AlSb (space group F-43m), -1.2% biaxial strain in the (111) plane by GGA-PBEsol → εs 13 [observed: unstrained AlSb (zincblende, F-43m): static permittivity = 11]
MgZnGe2O6 (space group R3), +1.2% uniaxial strain along [11-20] by GGA-PBEsol → directionally averaged hole effective mass (harmonic mean) 2.191 m₀, E_strain 1.103 meV/atom, uniaxial stress σ (positive in tension) 3.251 GPa
FeCo4 (space group I4/mmm) by GGA-PBE → calculated band-gap energy 0.0 eV
orthorhombic Fe₄Co₃Ni (space group Cmmm, #65) by GGA-PBEsol (remark: doubtful: it includes the strain energy of another functional's geometry) → formation enthalpy 0.0 eV atom⁻¹